First-principles data

Al on Hf's site next to N on O's site in monoclinic HfO2 in P21/c (charge +1, spin 1/2, on the O site with 3 Hf at a mean 2.08 Å, about C1 symmetry, nucleus: O with 3 Hf at 2.05 to 2.13 Å, 2.64 Å from the atom with the most spin) was studied in DD-PBE0 on HSE06 geometries (remark: this charge is never the stable one), where its isotropic hyperfine parameter a for ¹⁷O equals -13.1 MHz, its anisotropic ¹⁷O hyperfine coupling constant b (A∥ = a + 2b) equals -3.13 MHz and its spin-up minus spin-down electron count in the atom's Voronoi cell equals 0.020 electrons.